DFT results

Cu₂YLaO₂Te₂ [P4mm, tetragonal], substitutional As on the Te site (As(Te)) (site 1 of 2), 1 out of 8; SG4; substitution energy: 0.47 eV